Simulation summary

Hf2GeSiO8 [I-4] (+1.6% biaxial strain in the (001) plane) was studied in PBEsol, where its atomic volume equals 10.1 Å³ per atom.